Simulation summary

MgZn$_{7}$Se$_{8}$ (space group F-43m), niobium incorporated on the magnesium sublattice, atomically ordered alloy
functional: HSE
zero-phonon transition energy for electron capture by the q = +2 defect: 1.94 eV
lattice reorganization energy λ (e⁻ capture, initial q = +2): 0.31 eV
⟨ħω⟩ (e⁻ capture, initial q = +2): 25 meV
Huang–Rhys factor (lower bound) for electron capture in the +2 charge state: 12.2
classical electron capture barrier ΔE$_{b}$ (initial charge +2): 2.18 eV
emission maximum assuming radiative electron capture by a center of charge +2: 1.63 eV

surface-hydroxylated m-HfO$_{2}$(-111) (2.3 OH_t and 2.3 OH_br per nm²), N atom (bonded to 2 C and Sn, and to Hf of the surface; one of 2 alike) of intact adsorbed Sn(NMe2)4, adsorbate coverage of 0.76 per nm²
functional: HSE06 ΔSCF on r2SCAN+rVV10 geometries
remark: not checked against measurements; at best metastable, as a reacted form is lower
N 1s core-electron binding energy shift (ΔCEBE) relative to N attached to 2 C and one Sn in gaseous Sn(N(CH3)2)4: -0.14 eV

atomic oxygen adsorbed as a layer on Rh(100), cell cross-section 1.16 nm^2
functional: rev-vdW-DF2
remark: the surface itself rearranges; may be far too high, as forms that rebuild the surface were set aside
electron work function at a surface coverage of 13.8 nm⁻²: 6.52 eV
adsorbate Bader charge, averaged over the adlayer, at 13.8 adsorbates/nm²: -0.71 e
electron work function at a surface coverage of 16.3 nm⁻²: 7.17 eV
adsorbate Bader charge, averaged over the adlayer, at 16.3 adsorbates/nm²: -0.67 e
electron work function at a surface coverage of 17.2 nm⁻²: 7.08 eV
adsorbate Bader charge, averaged over the adlayer, at 17.2 adsorbates/nm²: -0.66 e

α-cristobalite SiO$_{2}$(101) surface with 4.9 single silanol groups per nm², band of the antisymmetric N-C stretch of CH3 bonded to N (mixed with the rock of CH3 bonded to N; the lower in wavenumber of 2 such; one mode per cell) at the reacting site after the step O-H* + SiMe2(NMe2)2 → O-SiMe(NMe2)2* + CH4, supercell cross-section 1.6 nm²
functional: GGA-PBEsol
remark: the product may have lower forms
mean bond length ⟨r⟩ of the stretching bonds: 1.465 angstrom

amorphous gallium-zinc oxide (2:1 Ga:Zn), Ga atom (bonded to 4 O; 3.11 Å from the defect) at an O vacancy (charge 0; the missing O was bonded to 2 Ga and 1 Zn; nearest metals Ga at 1.4 Å, Ga at 1.6 Å, Zn at 2.4 Å, Ga at 3.1 Å and Ga at 3.3 Å)
functional: r²SCAN
remark: not checked against measurements; a learned potential made the glass; with the core hole its sign may differ
initial-state gallium 1s core-electron binding energy minus its mean value in the film without defects: 0.23 eV
initial-state chemical shift of the Ga 1s XPS binding energy from the same atom's defect-free value: -0.14 eV

elementary step SiI$_{3}$OC(CH$_{3}$)(CHC(CH$_{3}$)(O))* → SiI$_{3}$* + acac* on Ni/Si-terminated NiSi(010), axis setting b < a < c, acac: acetylacetonate
functional: harmonic transition-state theory on RPBE//rev-vdW-DF2
remark: an adsorbate has partly split; it probably has a faster way to split; may include a sideways shift of the top layer, which this method favours; only an estimate, as no saddle converged
base-10 logarithm of the per-site reverse rate constant in s⁻¹ at 300 °C and unit coverages: 0.2

a (110) superlattice of perovskite SrTiO3 and CaTiO3, 1 and 3 cation planes in turn, stress-free, space group Pcc2, pseudocubic axes a ≤ b, single domain at 0 K and fixed strain
functional: GGA-PBEsol
remark: the same calculation in r2SCAN+rVV10 missed its lab check; the cell is polar, so this may be a frozen ferroelectric's response; omits the quantum motion that keeps real SrTiO3 non-polar
out-of-plane ε$_{r}$ between E = ±1 MV/cm: 153
change in cross-plane polarization from 0 to 1 MV/cm: 13.46 μC/cm2
energy storage density at 1 MV/cm perpendicular to the layers: 6.13 J/cm³

a-CaMgSi$_{2}$O$_{6}$, reaction Ca-O + NH3 → Ca-NH2 + H-O of one molecule with one Ca-O bond, for cleavage of one typical Ca–O bond of length 2.41 Å, Ca center bound to 7 O, departing O bound to 1 Si and 3 Ca, angles at O of 98°, 101° and 161° to the bond
functional: PBE0-D3(BJ) on r2SCAN+rVV10 geometries
remark: barely checked against measurements; a learned potential made the glass; other bonds change too; probably about 0.2 eV too low, to judge by coupled cluster on molecules; the search is unsure in glasses with a metal; the attacked bond doesn't fully break
transition-state energy above the molecule's lowest state beside the bond: 1.48 eV

reaction Ti(CH3CH(CH3)O)4* + H* → Ti(CH3CH(CH3)O)3* + CH3CH(CH3)OH* on Si/Ti-terminated Ti5Si3(0001)
functional: RPBE//rev-vdW-DF2
remark: this method puts whole depositions too far uphill; the program warned about an electronic state
Δ$_{r}$E for separately adsorbed species: 1.10 eV

gas-phase abstraction NbH3Cp2 + NH2 → NbH2Cp2 + NH3
functional: ωB97X-D3(BJ)
ΔS$_{rxn}$ at 298 K and 1 bar: 6.9 J/(mol K)
ΔZPE_rxn: 14.0 kJ/mol

4H-carborundum, gallium incorporated on the silicon sublattice complexed with carbon on the silicon site, 4H polytype, charge 0, spin 1/2, on the hexagonal site of Si and the quasi-cubic site of Si, about Cs symmetry, nucleus: Si with 4 C at 1.87 to 1.93 Å, 1.93 Å from the atom with the most spin, mean of 2 alike
functional: DD-PBE0 on HSE06 geometries
remark: the isotropic part lacks core polarization
Fermi-contact hyperfine coupling a for silicon-29: 22.4 MHz
anisotropic part b of the silicon-29 hyperfine interaction (where A∥ = a + 2b): -1.16 MHz

F on As's site in free-standing monolayer arsenene (buckled honeycomb)
functional: HSE
remark: the same atoms are lower as another defect; such values missed their lab check
trap level E$_{t}$ − E$_{v}$ (0/-1): 1.80 eV
trap depth E$_{c}$ − E$_{t}$ (0/-1): 0.47 eV
ε(0/-1) − E$_{vac}$: -4.06 eV

free-standing h-BN monolayer with one B vacancy and one Si atom on its surface
functional: RPBE-D3(0) on r2SCAN+rVV10 geometries
remark: r2SCAN+rVV10 missed the one such barrier measured; partly strain, at r2SCAN+rVV10's lattice constant
relative energy ΔE at the permeation TS (vs. free atom): -8.74 eV
E$_{TS}$ for crossing the sheet vs an adatom on the pristine sheet: -8.08 eV

cubic Y2O3 (space group Ia-3), Sn on Y's site, charge -2, spin 1/2, on the Y site with 6 O at a mean 2.28 Å, about C3 symmetry, nucleus: Sn with 3 O at 2.39 to 2.40 Å, part of the defect and with the most spin
functional: PBEsol on HSE06 geometries
remark: this charge is never the stable one; the isotropic part lacks core polarization
isotropic ¹¹⁹Sn hyperfine coupling constant A$_{iso}$: 267 MHz
anisotropic part (A∥ − a)/2 of the ¹¹⁹Sn hyperfine interaction: -388 MHz

HfZrO4 (space group Pc), Sc on Hf's site next to W on Hf's site, polar orthorhombic phase, Hf and Zr in alternate (001) planes, charge +1
functional: r²SCAN
remark: such values missed their lab check
O 1s initial-state CLS (binding-energy scale, perfect-crystal reference) of one atom at a distance of 0.9 Å from the defect centre: 1.55 eV
O 1s initial-state CLS (binding-energy scale, perfect-crystal reference) of one atom at a distance of 2.0 Å from the defect centre: -0.04 eV
O 1s initial-state CLS (binding-energy scale, perfect-crystal reference) of one atom at a distance of 2.3 Å from the defect centre: -0.09 eV
O 1s initial-state CLS (binding-energy scale, perfect-crystal reference) of one atom at a distance of 2.5 Å from the defect centre: 0.82 eV
initial-state O 1s BE shift vs. pristine bulk (one atom at 2.6 Å from the defect center, lower-valued of 2 distinct environments there): 0.40 eV
initial-state ΔE$_{B}$(O 1s) w.r.t. perfect crystal (one atom at r = 2.6 Å from defect center, higher-valued of 2 site types at this r): 0.87 eV

amorphous In-Ga oxide (In:Ga = 3:1), O atom (bonded to 1 In and 1 Ga; 2.71 Å from the defect) at interstitial H (charge +1; as a hydroxyl; nearest metals In at 2.5 Å, In at 2.7 Å, In at 2.9 Å, In at 3.0 Å and In at 3.1 Å)
functional: LAK on r2SCAN geometries
remark: such values missed their lab check; a learned potential made the glass
¹⁷O quadrupolar coupling constant C_Q: -5.54 MHz

splitting of CH$_{3}$OH* into CH$_{3}$* and OH* on the (110) face of molybdenum with preadsorbed chlorine at 5.3 × 10¹⁴ cm⁻², cell cross-section 1.12 nm^2
functional: optB88-vdW//rev-vdW-DF2
remark: the same calculation in rev-vdW-DF2 missed its lab check on clean surfaces' barriers; a structure isn't fully relaxed; a lower path, on which other bonds change too, may exist
forward activation barrier from the adsorbed reactant: 1.24 eV
saddle-point energy with respect to the gaseous reactant: 0.49 eV
ΔE$_{TS}$ relative to the clean surface (gas-phase reference for both): 0.34 eV

α-aluminum(III) oxide (space group R-3c), magnesium incorporated on the aluminum sublattice complexed with germanium incorporated on the aluminum sublattice, charge -1, spin 1/2, about C3 symmetry, nucleus: Mg with 6 O at 1.95 to 2.11 Å, part of the defect, 2.72 Å from the atom with the most spin
functional: HSE
remark: this charge is never the stable one
C$_{Q}$(²⁵Mg): 5.47 MHz
electric field gradient asymmetry parameter: 0.00
Voronoi spin population of the atom: -0.001 electrons

gas-phase dissociative ionization e⁻ + TeMePh → TePh⁺ + CH3 + 2 e⁻
functional: B2GP-PLYP-D3(BJ)//ωB97X-D3(BJ)
remark: not checked against measurements
thermodynamic threshold energy at 0 K: 10.00 eV

gaseous Ir(acac)(CO), name: (acetylacetonato)(carbonyl)iridium
functional: G0W0@ωB97X-D3(BJ)//ωB97X-D3(BJ)
remark: not checked against measurements
binding energy of occupied level 1, counted from the highest, with levels of like energy grouped: 7.5 eV
binding energy of occupied level 2, counted from the highest, with levels of like energy grouped: 7.8 eV
binding energy of occupied level 3, counted from the highest, with levels of like energy grouped: 8.3 eV
binding energy of occupied level 4, counted from the highest, with levels of like energy grouped: 9.0 eV
binding energy of occupied level 5, counted from the highest, with levels of like energy grouped: 9.5 eV
binding energy of occupied level 6, counted from the highest, with levels of like energy grouped: 11.0 eV

InAlP$_{2}$ (P-4m2) with a substitutional Sn concentration of 6.8×10²⁰/cm³ (6.25% of In lattice sites), non-SOC calculation, ordered alloy host at its undoped r2SCAN lattice constants, periodic neutral impurity array
functional: HSE06 on r2SCAN geometries
remark: not checked against measurements; its carriers are neither clearly free nor bound
dopant-induced VB edge shift (host-core reference): -0.025 eV
spectral weight P$_{Km}$(k) of the valence band edge state: 99 %
Sn character of the VBM: 0.7 %
conduction-band shift ΔE$_{c}$ relative to the undoped crystal, aligned at the host cores: -0.053 eV
spectral weight retained by the conduction band edge: 99 %
Sn character of the CBM: 5.4 %

amorphous gallium-zinc oxide (5:1 Ga:Zn), Zn atom (bonded to 3 O; to 4 O without the defect; 2.64 Å from the defect) at an O vacancy holding one H (charge +1; as H on metal; the missing O was bonded to 2 Ga and 1 Zn; nearest metals Ga at 2.0 Å, Ga at 2.0 Å, Zn at 2.6 Å, Ga at 3.1 Å and Ga at 3.3 Å)
functional: r²SCAN
remark: such values missed their lab check; a learned potential made the glass
⁶⁷Zn quadrupolar coupling constant C_Q: 42.6 MHz
quadrupolar asymmetry parameter η$_{Q}$: 0.78

transition state of the gas-phase silylation Ir(hfac)(CO)2 + SiH4 → Ir(SiH3)(CO)2 + Hhfac, singlet path, step 2 of 2; Hhfac: hexafluoroacetylacetone (enol), hfac: hexafluoroacetylacetonate
functional: ωB97X-D3(BJ)
H-O bond distance (bond that forms during the reaction): 1.48 angstrom
Mayer bond order for the hydrogen–oxygen bond established in the course of the reaction: 0.14

reactant complex (RC) for TaI$_{5}$ + (CH$_{3}$)$_{3}$CNH$_{2}$ → Ta((CH$_{3}$)$_{3}$CNH)I4 + HI (protolysis, gas phase), S = 0
functional: ωB97M-V//ωB97X-D3(BJ)
remark: not checked against measurements
H$_{rel}$ (298 K, separated reactants as zero): -112.8 kJ/mol